Computed values

1. Hf₀.₅Zr₀.₅O₂ (polar orthorhombic, No. 29) doped with Ge and Ce on 6.25% and 6.25% of the cation sites respectively, fully relaxed Hf₁₄Zr₁₄Ge₂Ce₂O₆₄ supercell, one special quasi-random structure: r2SCAN+rVV10 mean Bader net atomic charge on germanium 2.50 e, mean Bader net atomic charge on hafnium 2.73 e, mean Bader net atomic charge on zirconium 2.69 e, mean Bader net atomic charge on cerium 2.42 e, mean Bader net atomic charge on oxygen -1.34 e